Calculated properties

At the DFT-HSE06 level, MgInSnSb (space group P4mm, tetragonal) (remark: doubtful: it includes the strain energy of another functional's geometry) shows a formation energy of -0.01 eV per atom.